Simulation summary

At the PW91 level, TiV₃O₈ (No. 10) (remark: doubtful: it includes the strain energy of another functional's geometry) shows a formation energy of -2.51 eV/atom. According to r2SCAN+rVV10, HfZr2SnS8 (Cm) (remark: doubtful: it includes the strain energy of another functional's geometry) has a formation energy of -1.52 eV/atom. According to DFT (PBEsol), MgZnGe₂O₆ (No. 8) has a formation energy of -1.88 eV/atom. At the r2SCAN meta-GGA level, Ge₃SSeTe (No. 156) (remark: doubtful: it includes the strain energy of another functional's geometry) shows a formation energy of -0.07 eV/atom. According to SevenNet-l3i5 (machine-learned potential), WMoGeSi₃ (No. 38) has a formation energy of -0.33 eV/atom. At the DFT (PBEsol) level, Hf₄Ni₇Ge₆ (No. 229) (remark: doubtful: it includes the strain energy of another functional's geometry) shows a formation energy of -0.64 eV/atom. According to SevenNet-l3i5 (machine-learned potential), K₃S₂O (No. 143) has a formation energy of -1.03 eV/atom. According to DFT (PBE), K₂PbPCl (No. 65) has a formation energy of -0.66 eV/atom. According to r2SCAN meta-GGA, RbTlCl₃ (No. 225) has a formation energy of -1.48 eV/atom. According to DFT-LDA, MnSO₄ (No. 63) (remark: doubtful: it includes the strain energy of another functional's geometry) has a formation energy of -1.68 eV/atom. In the lab, it shows a formation enthalpy of -1065.3 kJ/mol, or -1.8402 eV/atom (298 K). At the optB86b-vdW level, SnPtS₄ (No. 10) (remark: doubtful: it includes the strain energy of another functional's geometry) shows a formation energy of -0.55 eV/atom. According to PET-OMat-S (machine-learned potential), In₂Ga₄As₅Sb (No. 156) has a formation energy of -0.22 eV/atom. According to DFT-LDA, HfZr₂TiSi₄ (No. 6) (remark: doubtful: it includes the strain energy of another functional's geometry) has a formation energy of -0.92 eV/atom. At the MACE-MPA-0 (machine-learned potential) level, Ru₃Ag (No. 123) shows a formation energy of 0.36 eV/atom. According to DFT (PBE), ZrPdNi₂Si₄ (No. 6) (remark: doubtful: it includes the strain energy of another functional's geometry) has a formation energy of -0.46 eV/atom. According to r2SCAN+D3(BJ), BiBa₃N (No. 194) has a formation energy of -1.10 eV/atom. At the DFT (PBE) level, In₆SbAs₂P₃ (No. 157) shows a formation energy of -0.19 eV/atom. According to PBE+D3, strontianite (SrCO3) (Pnma) (remark: doubtful: it includes the strain energy of another functional's geometry) has a formation energy of -2.40 eV/atom. Experiment gives it a formation enthalpy of -1218.4 kJ/mol, or -2.5255 eV/atom (298 K). At the PET-OMAD-S (machine-learned potential) level, ZrTi₇N₄ (No. 38) shows a formation energy of -1.47 eV/atom. At the DFT (PBEsol) level, Ni4GeSi (Pmn21) shows a formation energy of -0.49 eV/atom. At the r2SCAN meta-GGA level, Cd₃ZnTeSe₃ (No. 38) shows a formation energy of -0.71 eV/atom. At the WC level, PtIr₂PdGe₂Si₂ (No. 6) (remark: doubtful: it includes the strain energy of another functional's geometry) shows a formation energy of -0.59 eV/atom. At the MACE-MPA-0 (machine-learned potential) level, SbPbAsO₆ (No. 149) shows a formation energy of -1.52 eV/atom. According to DFT (PBE), RuCuAl4 (R-3m) (remark: doubtful: it includes the strain energy of another functional's geometry) has a formation energy of -0.20 eV/atom. At the RPBE level, Li₂Pt₃SN₈ (No. 166) (remark: doubtful: it includes the strain energy of another functional's geometry) shows a formation energy of 0.82 eV/atom. According to DFT (PBEsol), Cu2InAlO4 (P-3m1) has a formation energy of -1.57 eV/atom. According to PET-OMat-S (machine-learned potential), a sheet of SnGeSeTe (Pm) (1 layer) (remark: doubtful: it includes the strain energy of another functional's geometry) has a formation energy of -0.21 eV/atom. According to DFT (PBEsol), HfTiV2O8 (Immm) has a formation energy of -2.86 eV/atom. According to PET-OMat-S (machine-learned potential), Cu₂InAl₃ (No. 42) has a formation energy of -0.06 eV/atom. According to DFT (PBE), MoWO6 (P4mm) has a formation energy of -2.06 eV/atom. At the optB86b-vdW level, In2AsP (Cm) (remark: doubtful: it includes the strain energy of another functional's geometry) shows a formation energy of -0.17 eV/atom. According to SCAN, In₆Te₃Se₂S (No. 156) (remark: doubtful: it includes the strain energy of another functional's geometry) has a formation energy of -0.51 eV/atom.